Simulation summary

## C2As2F12N2Te4 (P21/c), at 2 GPa
DFT (LDA) results
remark: doubtful
hole effective mass (harmonic mean over directions): 2.604 mₑ

## Ca4N2HBr (R-3m)
LC-ωPBE results
remark: doubtful: differences from other cells or methods may come from unequal k-meshes, smearings or other settings
calculated min. direct gap: 9.068 eV